DFT results

crystal, space group, system, functional, remark, result, experiment
V2Ru, -, "(0001) thin film, ~13 Å slab cut parallel to the {111} planes of the cubic parent structure", r2SCAN, -, work function Φ 3.96 eV, -
inverse perovskite La3InO, -, "neutral lanthanum vacancy (V_La), supercell size: 40 atoms", r2SCAN, -, mean outward displacement of first-shell atoms from the defect site 0.023 Å; largest displacement magnitude among host-lattice atoms 0.136 Å, -
IrNi2Sb6, P-31m, -, PBEsol, -, enthalpy of formation -0.24 eV/atom, -
Ru2NiCuAl2, P4mm, "neutral nickel antisite on the copper site (Ni_Cu), supercell size: 24 atoms", rVV10, -, mean density of states in a window of roughly ±0.4 eV centred on EF 0.935 states/eV per atom, -
Fe2Ir, Cmcm, -, PBEsol, not the ground state; doubtful, magnetic moment per atom 0.02 μB per atom, -
stannite-type CZTS, -, "palladium replacing tin (Pd_Sn), site fraction 1/4", WC, doubtful: it includes the strain energy of another functional's geometry, ΔE_sub 1.48 eV, -
(010)-oriented Ti2WCu4Al surface, P2_1/m, 5.0 Å thin film, AM05, "doubtful: the average over energy may be far from the value at the Fermi level itself, and can even change the other way", mean density of states in a window of roughly ±0.2 eV centred on EF 0.819 states/eV per atom, -
Sr3SbBr3, Pm-3m, "Sn substituting for Sb, 1 in 4", PBEsol, -, ΔE_sub 1.99 eV, -
Mg6Ir, Cmcm, "neutral C interstitial, 42-atom cell, Ir-rich", HSE06, doubtful: it includes the strain energy of another functional's geometry, formation enthalpy 1.48 eV, -
lead metasilicate, Pm-3m, -, vdW-DF3-opt2, -, G_VRH 126.3 GPa; VRH Young's modulus 315.9 GPa; C11 292.0 GPa; C12 171.2 GPa; C44 205.8 GPa; VRH Poisson's ratio 0.251, PbSiO3 (amorphous): Young's modulus 44.08 GPa
Ba2H3I, P-3m1, -, PET-OMAD-S (machine-learned potential), -, enthalpy of formation -0.94 eV/atom, -
MoMnGaN, P-3m1, -, r2SCAN, -, mean density of states in a window of roughly ±0.4 eV centred on EF 0.625 states/eV per atom; spin polarization near the Fermi level -28.96 %; max. atomic spin moment ms 2.249 μB, -
(100)-oriented BeAg2SnS4 surface, I-42m, 10.5 Å thin film, r²SCAN+SOC, doubtful: it includes the strain energy of another functional's geometry, surface energy per unit area 0.76 J m-2, -
BaPdCuSb2, P4/nmm, "neutral copper antisite on the antimony site (Cu_Sb) (5-fold site), 30-site supercell, all Δμ = 0 relative to the elemental phases", SevenNet-l3i5 (machine-learned potential), -, formation enthalpy 1.52 eV, -
Hf2CoNi3Si4, P-4m2, -, PBEsol+DMFT, -, long-time d-shell moment in the paramagnet (maximum over sites) 0.300 μB; maximum equal-time d-shell moment 1.365 μB, -
Zr3C2, R-3m, -, HSE06, -, mean density of states in a window of roughly ±0.2 eV centred on EF 0.332 states/eV per atom, -
(010)-oriented Pt2B surface, Pnnm, 13.9 Å thin film, r²SCAN+SOC, -, surface energy per unit area 2.09 J m-2, -
Ti5Ge3, P6_3/mcm, "iridium replacing germanium (Ir_Ge), site fraction 1/12", r²SCAN-L, doubtful: it includes the strain energy of another functional's geometry, ΔE_sub 0.39 eV, -
CsTcCl6, R-3m, "Ba substituting for Cs, 1 in 4", optB88-vdW, "doubtful: the average over energy may be far from the value at the Fermi level itself, and can even change the other way", mean density of states in a window of roughly ±0.4 eV centred on EF 0.866 states/eV per atom, -
Ba3SrNb2O9, P-3m1, "carbon replacing oxygen (C_O) (6-fold site), site fraction 1/18", mTASK, -, net magnetic moment of the simulation cell (spin only) 2.026 μB; max. atomic spin moment ms 0.791 μB, -
BaTiV2O8, C2/m, "arsenic replacing oxygen (As_O) (site 1 of 3), site fraction 1/32", HSE06, -, theoretical maximum gap around the Fermi energy 1.510 eV; theoretical highest occupied to lowest unoccupied eigenvalue gap 1.169 eV; net magnetic moment of the simulation cell (spin only) 1 μB; max. atomic spin moment ms 0.694 μB, -
CaC2-type yttrium dicarbide, -, "oxygen replacing carbon (O_C), site fraction 1/16", r²SCAN+rVV10, -, mean density of states in a window of roughly ±0.4 eV centred on EF 0.249 states/eV per atom, -
TaMn2Ga, Fm-3m, "niobium replacing tantalum (Nb_Ta), site fraction 1/8", SCAN+rVV10, -, mean density of states in a window of roughly ±0.4 eV centred on EF 0.572 states/eV per atom; spin polarization near the Fermi level -5.37 %; net magnetic moment of the simulation cell (spin only) 42.59 μB; max. atomic spin moment ms 3.229 μB, -
Mg3BeGe4P8, C2, -, HSE06, -, enthalpy of formation -0.33 eV/atom, -